{"formula": "the reaction (CH3)2NNH2* → N(CH3)2* + NH2* on Mo(110) precovered with 2.3 (EtCp) per nm²", "case": "1.75 nm² cell", "xc": "harmonic transition-state theory on optB88-vdW//rev-vdW-DF2", "remark": "the same calculation in rev-vdW-DF2 missed its lab check on clean surfaces' barriers; any barrier to entering the layer is left out; may be too fast, as any rise to the separated fragments isn't counted", "log10 of the reactive sticking coefficient at 300 °C, neglecting site blocking by the layer": -0.3}